First-principles data

vdW-DF-C09 run on Cd2HgZn3Te6 (P3m1) finished: ΔE_f = -0.20 eV per atom